Computed values

Formula	Symmetry	Case	Method	Result
rock-salt ZrC	Fm-3m	-1.5% biaxial strain in the (110) plane	DFT-HSE06	density of states N(E) averaged over approximately EF ± 0.2 eV 0.105 states/eV per atom; strain energy 10.12 meV/atom; direction-averaged in-plane stress σip (positive for tension) -8.489 GPa
OsOBr2	Immm	-	vdW-DF-cx	density of states N(E) averaged over approximately EF ± 0.2 eV 0.228 states/eV per atom; mean magnitude of the group velocity on the Fermi surface 7.888 10⁵ m/s
CdTi	#187	-	DFT-HSE06	density of states N(E) averaged over approximately EF ± 0.2 eV 0.466 states/eV per atom
Ni3Sn	P63/mmc	+2.4% uniaxial strain along [1-100]	DFT-HSE06	density of states N(E) averaged over approximately EF ± 0.2 eV 0.332 states/eV per atom; strain energy 4.806 meV/atom; uniaxial normal stress (compression negative) 5.051 GPa
Cu2GaAlO2Se2	#5	-	LDA+U	density of states N(E) averaged over approximately EF ± 0.2 eV 0.021 states/eV per atom
TiPt2S2Se4	#156	under an applied pressure of 1 GPa	r2SCAN+D3(BJ)	density of states N(E) averaged over approximately EF ± 0.2 eV 0.171 states/eV per atom
Y2ZrN3	#139	-	DFT-HSE06	density of states N(E) averaged over approximately EF ± 0.2 eV 0.163 states/eV per atom
FeCo2PdN	P4/mmm	-	OFR2	density of states N(E) averaged over approximately EF ± 0.2 eV 0.655 states/eV per atom; spin polarisation of the electronic states near the Fermi level -60.27 %; largest single-site spin moment (m_max) 2.782 Bohr magnetons
LaZnSi	#129	-	revTPSS	density of states N(E) averaged over approximately EF ± 0.2 eV 0.901 states/eV per atom
2H-TaS2	#194	(0001)-plane biaxial strain: -3%	HSEsol	density of states N(E) averaged over approximately EF ± 0.2 eV 0.583 states/eV per atom
HfPdNi2Ge2	#99	(001)-plane biaxial strain: +2%	vdW-DF2	density of states N(E) averaged over approximately EF ± 0.2 eV 0.932 states/eV per atom
YAgAu2	#123	-	optB86b-vdW	density of states N(E) averaged over approximately EF ± 0.2 eV 0.620 states/eV per atom; mean magnitude of the group velocity on the Fermi surface 5.588 10⁵ m/s
Al3B2P4Sb	R3m	-	DFT-r2SCAN	density of states N(E) averaged over approximately EF ± 0.2 eV 0.132 states/eV per atom
Co3Cu	#123	-	DFT-PBEsol	density of states N(E) averaged over approximately EF ± 0.2 eV 1.107 states/eV per atom; mean magnitude of the group velocity on the Fermi surface 2.806 10⁵ m/s; spin polarisation of the electronic states near the Fermi level -72.03 %; largest single-site spin moment (m_max) 1.601 Bohr magnetons
Ba2CuO3	#71	-	DFT (LDA)	density of states N(E) averaged over approximately EF ± 0.2 eV 0.119 states/eV per atom
YPt2Ag	I4/mmm	-	DFT (LDA)	density of states N(E) averaged over approximately EF ± 0.2 eV 0.311 states/eV per atom; mean magnitude of the group velocity on the Fermi surface 6.566 10⁵ m/s
ScIr2In	#225	-	r2SCAN+rVV10	density of states N(E) averaged over approximately EF ± 0.2 eV 0.170 states/eV per atom; mean magnitude of the group velocity on the Fermi surface 4.463 10⁵ m/s
K2MoBr6	#148	-	rVV10	density of states N(E) averaged over approximately EF ± 0.2 eV 0.569 states/eV per atom; spin polarisation of the electronic states near the Fermi level 100 %; largest single-site spin moment (m_max) 1.629 Bohr magnetons
NbW2Mo2C5	#156	-	OFR2	density of states N(E) averaged over approximately EF ± 0.2 eV 0.293 states/eV per atom
MnSnAl	#131	-	AM05	density of states N(E) averaged over approximately EF ± 0.2 eV 0.701 states/eV per atom; spin polarisation of the electronic states near the Fermi level 0.05 %; largest single-site spin moment (m_max) 1.511 Bohr magnetons
MgCd2Te3	#164	-	DFT (LDA)	density of states N(E) averaged over approximately EF ± 0.2 eV 0.365 states/eV per atom
GaSnSe3	#162	-	rVV10	density of states N(E) averaged over approximately EF ± 0.2 eV 0.107 states/eV per atom; elastic constant C11 81.43 GPa; elastic constant C12 39.80 GPa; elastic constant C13 10.82 GPa; elastic constant C33 34.97 GPa; elastic constant C44 -0.06 GPa
Al2Sc2Zr	#139	-	DFT-r2SCAN	density of states N(E) averaged over approximately EF ± 0.2 eV 0.913 states/eV per atom; direction-averaged ωp 4.807 eV; basal-plane Drude plasma energy ħω_p 5.480 eV; intraband plasma energy for polarisation parallel to the c axis 3.046 eV; product of resistivity and electron mean free path, averaged over directions 10.16 10⁻¹⁶ Ω m²; in-plane ρλ product 8.059 10⁻¹⁶ Ω m²
Ti4CuAl3	#156	-	MN12-L	density of states N(E) averaged over approximately EF ± 0.2 eV 0.761 states/eV per atom